First-principles data

Task: estimate the rev-vdW-DF2 result for an ordered monolayer of the aminosilane C10H17NSi (O-H* + R-SiMe2(NMe2) → O-SiMe2R* + HNMe2, R = phenyl) on hydroxylated wurtzite ZnO(0001), with 5.6 bridging OH per nm² (2.77 molecules per nm², 2 per cell) (remark: this kind of calculation missed its lab check; the polar slab has an unscreened field; such tilts were far too large; includes a rearrangement of the surface).
Answer: mean tilt of the tails from the surface normal 42 degrees

Q: What does LDA give for (Na, In)-codoped w-ZnO with Na on 4.17% and In on 4.17% of cation sites (stress-free, one quasi-random Zn44Na2In2O48 cell, lowest unconstrained path found for polarization reversal in 48 formula units) (remark: not checked against measurements)?
A: The switching barrier is 58.6 meV per formula unit.

Task: estimate the r²SCAN result for As at the Σ3 (111)[1-10] symmetric tilt grain boundary in bcc Mo (one solute atom per 0.69 nm²) (remark: not checked against measurements).
Answer: free-surface segregation energy from a substitutional site in bulk Mo (negative if bound) (solute at its most stable site on either fracture surface) -2.87 eV

Q: What does RPBE give for O diffusion along the Σ13 (431)[-111] symmetric tilt grain boundary in fcc Cu (remark: the same calculation in r2SCAN missed its lab check)?
A: The segregation energy from its most stable site in bulk Cu (negative if bound) is -1.05 eV.

Task: estimate the optB88-vdW//rev-vdW-DF2 result for SiCH3 adsorbed on Si/Ti-terminated C54-TiSi2(131) (axes a < b < c) (remark: the same calculation in rev-vdW-DF2 missed its lab check).
Answer: formation energy (against CH4(g), SiH4(g) and H2(g)) -0.68 eV

Q: What does a collision-limit estimate on PBE0-D3(BJ) give for the gas-phase reaction HfCpCl3 → HfCl3 + Cp (remark: not checked against measurements)?
A: The log10 of an upper bound on the high-pressure rate constant in s⁻¹ (200 °C) is -27.3, the log10 of an upper bound on the high-pressure rate constant in s⁻¹ (300 °C) is -19.1 and the log10 of an upper bound on the high-pressure rate constant in s⁻¹ (400 °C) is -13.5.

Task: estimate the rev-vdW-DF2//r2SCAN+rVV10 result for the reaction SiH2Cl* → SiHCl* + H* (decomposition of an adsorbed fragment; the group's H moves to a surface Si atom that is three or more bonds from its site, and its Si atom bonds to a surface Si atom that is two bonds from its site) at the two atoms of one dimer (Si-SiH2Cl and Si-Cl) on otherwise clean silicon(001)-2×1 with one phosphorus atom in the nearest like top site not bonded to the site (2.36 nm² cell) (remark: r2SCAN+rVV10 missed its lab check on barriers; a bare dimer is flat rather than buckled in some state; a lower path may exist; its electronic state is in doubt; the reference surface relaxed to a lower form).
Answer: activation barrier 1.27 eV

Q: What does GGA-PBEsol give for the band of the torsion of OH bonded to Hf (mixed with the motion of the slab's own bonds; one mode per cell) at the reacting site before the step O-H* + TaCl5 → O-TaCl4* + HCl on hydroxylated monoclinic HfO2(-111), with 2.3 terminal OH and 2.3 bridging OH per nm² (1.3 nm² cell) (remark: not checked against measurements; less sure, as it couples to atoms that were held)?
A: The infrared intensity (per cell, field normal to the surface) is 30 km/mol.

Q: What does HSE06 give for a pair made of substitutional Hf on the Al site and substitutional Y on the Al site in corundum (Al₂O₃) (in its lowest form at each charge) (remark: not checked against measurements)?
A: The change in formation energy at a hydrostatic volume change of -1.5% (charge +1, Fermi level at the valence band top) is 561 meV, the change in formation energy at a hydrostatic volume change of +1.5% (charge +1, Fermi level at the valence band top) is -546 meV, the change in formation energy at -2% biaxial strain in the (001) plane (charge +1, Fermi level at the valence band top) is 1554 meV, the change in formation energy at +2% biaxial strain in the (001) plane (charge +1, Fermi level at the valence band top) is -1237 meV, the change in formation energy at -1% strain under uniaxial stress along [100] in the most favourable orientation (charge +1, Fermi level at the valence band top) is 265 meV and the change in formation energy at +1% strain under uniaxial stress along [100] in the most favourable orientation (charge +1, Fermi level at the valence band top) is -224 meV.

Task: estimate the r2SCAN+rVV10 result for an isolated Ir adatom at an Al-alloyed B-type step edge on Ir(111) (Al in alternate edge sites) (remark: this method missed its lab check on barriers; the adatom is metastable, as it's lower once it enters or rearranges the surface; the added element's arrangement is assumed).
Answer: Ehrlich-Schwoebel barrier by exchange (descent saddle less terrace saddle) -0.537 eV

Task: estimate the ωB97M-V/C-PCM//B3LYP-D4 result for Ge–Ge bond oxidation in Ge(GeH₃)(OH)₂-GeH₃ (a germanium cluster model) by Br₂ in aqueous solution (3 further explicit waters, etchant at 1 mol/L, one-step oxidation) (remark: this method missed its lab check; ωB97M-V's barriers for Ge and SiGe are far above those from measured etch rates).
Answer: Gibbs energy barrier at 25 °C (largest rise from the reactants or any minimum reached first) 82.9 kJ/mol and log10 of the Eyring rate per bond in s⁻¹ (25 °C, 1 mol/L of etchant) -1.7

Task: estimate the optB88-vdW on rev-vdW-DF2 geometries result for an ordered monolayer of the phosphonic acid C11H23O3P (R-PO(OH)2 → RPO3H* + ½ H2, R = undec-10-enyl) on bare W(110) (3.54 molecules per nm², 1 per cell) (remark: not checked against measurements; noisy by about 0.05 eV).
Answer: work function of the uncoated surface 5.06 eV

Q: What does r²SCAN give for O diffusion along the coincidence interface of Cu(111) with O-terminated α-quartz SiO2(0001) (matched at 4:1 surface cells, rotated by 0°, SiO2 strained by 2.8% and 2.8%) (remark: this method missed its lab check; an idealized interface)?
A: The energy of the substitutional O above the most stable state of O there is 0.07 eV and the energy of the interstitial O above the most stable state of O there is 0.00 eV.

Task: estimate the r2SCAN molecular dynamics result for the recoil ejection of SiBr from the surface of surface formed when 5.1 Br atoms per nm² are added to clean Si(100) with p(2×2) dimer buckling (kick along the outward normal to the group SiBr as a whole, which has 3 Si-Si bonds to the surface and whose Si lies 2.10 Å below the highest atom, 1.18 nm² cell at 0 K) (remark: not checked against measurements).
Answer: outward kinetic energy left to the SiBr once it has escaped (estimated after a recoil of 17.2 eV) 8.10 eV and outward kinetic energy left to the SiBr once it has escaped (estimated after a recoil of 21.41 eV) 13.33 eV

Q: What does DD-PBE0 on HSE06 geometries give for Ca on Y's site next to F on O's site in cubic Y2O3 (space group Ia-3) (charge +1, spin 1/2, on the Y site with 6 O at a mean 2.28 Å, about C1 symmetry, nucleus: Y with 6 O at 2.16 to 2.55 Å, 2.55 Å from the atom with the most spin)?
A: The net spin on the atom (in its Voronoi cell) is -0.001 electrons.

Q: What does RPBE//r2SCAN+rVV10 give for a neutral Pb atom on Si's site in clean Si(001)-(2×1) under +3.0% biaxial strain (2.51 nm² cell) (remark: r2SCAN+rVV10 missed its lab check)?
A: The segregation energy from the ninth atomic layer to the top atomic layer (negative if favourable) is -1.75 eV, the segregation energy from the ninth atomic layer to the second atomic layer (negative if favourable) is -0.54 eV, the segregation energy from the ninth atomic layer to the third atomic layer (between the dimer rows) (negative if favourable) is -0.50 eV, the segregation energy from the ninth atomic layer to the third atomic layer (under a dimer row) (negative if favourable) is -0.20 eV, the segregation energy from the ninth atomic layer to the fourth atomic layer (between the dimer rows) (negative if favourable) is -0.34 eV and the segregation energy from the ninth atomic layer to the fourth atomic layer (under a dimer row) (negative if favourable) is 0.06 eV.

Q: What does DD-PBE0 on HSE06 geometries give for Li on Al's site next to Mg on Al's site in wurtzite AlN (space group P63mc) (charge 0, spin 3/2, about Cs symmetry, nucleus: Al with 4 N at 1.86 to 1.89 Å, 1.86 Å from the atom with the most spin, mean of 2 alike) (remark: the isotropic part lacks core polarization)?
A: The isotropic ²⁷Al hyperfine coupling a is -9.20 MHz and the axial ²⁷Al hyperfine coupling b (A∥ = a + 2b) is 0.36 MHz.

Task: estimate the LAK on r2SCAN geometries result for an O atom (bonded to 3 In and 1 Zn; 2.90 Å from the defect) at an O vacancy (charge +2; the missing O was bonded to 2 In and 1 Ga; nearest metals Ga at 2.1 Å, In at 2.4 Å, In at 2.4 Å, Zn at 2.9 Å and In at 3.5 Å) in amorphous In-Ga-Zn oxide (In:Ga:Zn = 10:1:1) (remark: such values missed their lab check; a learned potential made the glass).
Answer: quadrupole coupling C_Q of ¹⁷O -2.64 MHz

Task: estimate the r2SCAN+rVV10 result for the band of the torsion of OH bonded to Si (one mode per cell) at the reacting site before the step O-HfI3* + H2S → O-HfI2(SH)* + HI (earlier: HfI4 binds at O-H and loses I as HI) on SiO₂(101) (α-cristobalite, 4.9 single silanols/nm²) (1.6 nm² cell) (remark: not checked against measurements).
Answer: infrared intensity (per cell, field normal to the surface) 0.1 km/mol

Task: estimate the rev-vdW-DF2 result for a bilayer of H-WSeTe (Se-W-Te from the bottom) midway between AbA BcB and AbA CaC stacking (sites lettered from the bottom, anions in capitals) (remark: not checked against measurements; sensitive to the choice of valence shells).
Answer: energy relative to AbA BcB stacking 22.77 meV per unit cell and interlayer spacing between the facing atomic planes 3.440 Å

Task: estimate the ωB97M-V/SMD//B3LYP-D4 result for Si-C bond breaking by H₃PO₄ in the water-solvated Si(OH)F₂-CH₃ cluster model of a low-permittivity organosilicate (3 further explicit waters, etchant at 1 mol/L, associative path) (remark: this method missed its lab check).
Answer: Gibbs energy barrier at 25 °C (largest rise from the reactants or any minimum reached first) 166.0 kJ/mol, log10 of the Eyring rate per bond in s⁻¹ (25 °C, 1 mol/L of etchant) -16.3 and log10 of the second-order Eyring rate constant per bond in L mol⁻¹ s⁻¹ (25 °C, dilute limit) -16.3

Q: What does GGA-PBEsol give for K/Ta co-doped perovskite BaTiO₃ (4 K_Ba + 4 Ta_Ti per 8 f.u.) (one quasi-random cell, stress-free, space group Cc) (remark: not checked against measurements)?
A: The lowest zone-center optical phonon (40-atom cell, no LO-TO splitting) is 74 cm-1 and the highest zone-center optical phonon (40-atom cell, no LO-TO splitting) is 886 cm-1.

Task: estimate the r2SCAN+rVV10 result for polar orthorhombic ZrO₂ (space group 29) with cation-site Lu at 6.25% and compensating O vacancies on 1.56% of the O sublattice ((111) film at 0% biaxial strain, one quasi-random Zr30Lu2O63 cell, uniform polarization reversal with oxygen crossing the cation planes, through Pbcm).
Answer: volume per cation site (at the transition state) 33.56 Å³ and calculated band gap (at the transition state) 3.60 eV

Q: What does rev-vdW-DF2 give for a bilayer of α-In2Se3-type Al2Se3 (fourfold side up) on α-In2Se3-type Al2Se3 (fourfold side down) in AbBcA BcAaB stacking (sites lettered from the bottom, anions in capitals) (remark: not checked against measurements; sensitive to the choice of valence shells)?
A: The interlayer spacing between the facing atomic planes is 3.179 Å.

Q: What does PW6B95-D3(BJ)//ωB97X-D3(BJ) give for the pre-reactive complex for the protonolysis reaction Sn(OH)Cl₃ + H₂O → Sn(OH)₂Cl₂ + HCl in the gas phase (singlet) (remark: not checked against measurements)?
A: The enthalpy at 298 K relative to the separated reactants is -39.0 kJ/mol.

Q: What does LAK on r2SCAN geometries give for P-4m2 InAlP₂ doped with 1.4×10²¹ cm⁻³ C (12.5% of the Al sites) (ordered alloy, periodic array of neutral dopants, at the undoped r2SCAN lattice, site symmetry m, no spin-orbit coupling) (remark: not checked against measurements; another form is close in energy, and other methods may prefer it)?
A: The magnetic moment per dopant is 1 μB, the magnetic moment on C is 0.36 μB and the magnetic moment on C's neighbors is 0.02 μB.

Q: What does G₀W₀@r2SCAN + r2SCAN relaxation energies give for substitutional Pb on the Zr site in zircon (ZrSiO₄) (remark: spin-orbit coupling matters here, and is left out; may be too deep; a charge may not be stable; the host's gap may be too narrow; not converged with the cell's size; not checked against measurements)?
A: The transition level above valence band (0/-1) is 3.66 eV and the transition level above valence band (-1/-2) is 3.67 eV.

Q: What does LDA on r2SCAN+rVV10 geometries give for a shorted capacitor of monoclinic (P21/c) ZrO2 (001) between O-ended IrO2(100) electrodes (8 cation planes thick, clamped to the polar phase's lattice, twofold axis a along the polar phase's long axis, rutile IrO2 strained to fit the film, single domain) (remark: not checked against measurements; an electrode reconstructed; an electrode reconstructed in the reference capacitor; an interface reacted in the reference capacitor; the film didn't stay polar in the reference capacitor)?
A: The energy relative to the same capacitor with a film that started polar is 48 meV per formula unit.

Q: What does r2SCAN+rVV10 give for a C atom (in a molecule with no bond to the surface; bonded to 3 H and C; one of 3 alike) of intact adsorbed dicobalt hexacarbonyl tert-butylacetylene on Si₃N₄(0001) (β phase, NH₂: 6.0 nm⁻², NH: 6.0 nm⁻²) (coverage 0.67 per nm²)?
A: The bond length C-H is 1.09 Å, the bond length C-C is 1.54 Å and the height above the adsorbate-free surface's top heavy atom is 3.6 Å.

Task: estimate the HSE06 ΔSCF on r2SCAN geometries result for an O atom (of a hydroxyl; neighbours In at 2.27 Å (which has 5 O), In at 2.30 Å (4 O), In at 2.31 Å (5 O); H at 0.985 Å; 0.99 Å from the defect) at an O vacancy holding two H (charge +2; as one H on metal and a hydroxyl; the missing O was bonded to 3 In; nearest metals In at 2.2 Å, In at 2.3 Å, In at 2.4 Å, In at 3.2 Å and In at 3.2 Å) in amorphous In₂O₃ (a-In₂O₃) (remark: a learned potential made the glass; without the cell's charged background, about 0.2 eV higher per unit of positive charge).
Answer: core-level O 1s binding-energy shift (relative to its element's mean in the defect-free film) 1.57 eV

Q: What does RPBE give for Zr adatom at a close-packed Rh(100) step (remark: the same calculation in r2SCAN+rVV10 missed its lab check on metal adatoms)?
A: The adsorption energy at the step's foot, from the free atom (negative if bound) is -7.887 eV.

Task: estimate the r²SCAN result for Mg-doped AlP (F-43m, 6.25% of Al sites substituted, 1.5×10²¹ cm⁻³) (periodic array of neutral dopants, at the undoped r2SCAN lattice, no spin-orbit coupling) (remark: not checked against measurements).
Answer: shift on doping of the lowest level into which the valence band edge splits -0.514 eV, spectral weight of the lowest level into which the valence band edge splits 9 %, shift on doping of the second-lowest level into which the valence band edge splits 0.120 eV and spectral weight of the second-lowest level into which the valence band edge splits 90 %